Formula & Space group & System & Functional & Remark & Result \\
\hline
monoclinic ZrO2 & P21/c & Ge substituting for O (3-fold site), 1 in 16 & r2SCAN & - & substitution energy E_sub 9.92 eV \\
Sc2In3 & P4/m & (100) surface, 10.6 Å film & LDA & - & electronic DOS in a window of about ±0.2 eV centered on the Fermi energy 0.974 states/eV per atom \\
γ-TaNO & - & (001) surface plane, 19.2 Å thick layer & r2SCAN & - & electron affinity 4.20 eV \\
tetragonal MnGaSn & No. 139 & (001) surface plane, 12.2 Å thick layer & PBEsol+SOC & - & net spin moment 0.77 μB/atom \\
monoclinic Ga2AlN3 & No. 6 & neutral vacant N site (site 4 of 6), relative to the pure elements, supercell of 48 atoms & PET-OMat-S (machine-learned potential) & - & formation energy E_f 3.96 eV \\
hexagonal Y3IrNi2Al3 & No. 189 & - & PBEsol & - & computed energy band gap 0.00 eV \\
orthorhombic NiCu3Ru5 & No. 44 & - & PBEsol & - & formation energy 0.19 eV atom⁻¹ \\
hcp silver & - & substitutional Mn, 1 out of 36 & HSE06 & doubtful: it includes the strain energy of another functional's geometry & substitution energy E_sub -0.13 eV \\
monoclinic HfZrSSe3 & No. 8 & 2D form, 1 monolayer & HSE06+D3 & - & average nearest-neighbor distance ⟨d_NN⟩ 2.601 angstrom; vertical height h between the lowest and highest atoms 3.157 angstrom; lattice parameter a 3.734 angstrom; unit-cell edge length b 6.461 angstrom \\
SnPtS2Se2 & C2/m & sheet, 1 layer & HSE06+D3 & doubtful & valence band maximum below the vacuum level 6.18 eV \\
monoclinic CaAu3Sn3 & No. 11 & (010) surface plane, 4.7 Å thick layer & r²SCAN+SOC & - & workfunction 3.23 eV \\
orthorhombic MgNiIn & No. 62 & (100) surface plane, 4.3 Å thick layer & PBEsol & - & workfunction 3.62 eV \\